DFT results

Compound & Symmetry & System & Theory & Specific surface energy [J/m^2] \\
\hline
IrSc₆Sb₂ & P6̄2m & (101̄0) surface plane & r2SCAN+rVV10 & 1.17 \\
Ti₃CaN₄ & Pm3̄m & (100) surface plane & r2SCAN+rVV10 & 0.97 \\
InAgCa₂Te₄ & I4̄2m & (100) surface plane & r2SCAN+rVV10 & 0.43 \\
Al₃FeLu₂ & R3̄m & (112̄0) surface plane & r²SCAN & 1.63 \\
RhCaGe₃ & I4mm & (112) surface plane & r²SCAN & 0.96 \\
RhNi₃Si₄ & Pm & (011) surface plane, spin-paired calculation & r²SCAN & 1.68 \\
Ag₆Y₅Ca & Cmmm & (010) surface plane & r²SCAN & 0.99 \\
AlPdY₂ & P4/mmm & (110) surface plane & r²SCAN & 1.20 \\
OsTa₅ & C2/m & (310) surface plane & r²SCAN & 2.81 \\
SrP & P6̄2m & (112̄0) surface plane & r²SCAN & 0.74 \\
BaCa₆O₁₇P₄ & R3̄m & (112̄6) surface plane & r²SCAN & 0.93 \\
W4B3 & Pc & (010) surface & r²SCAN & 3.39 \\
Rh8Zn5B4 & Cmmm & (130) surface & r²SCAN & 1.90 \\
GaCo₄Ge₃ & R3 & (011̄2) surface plane & r²SCAN & 1.41 \\
SnPtLa₃ & Pnma & (103) surface plane & r2SCAN+rVV10 & 0.98 \\
ZnPt₆Sb & Fm3̄m & (111) surface plane & r²SCAN & 1.36 \\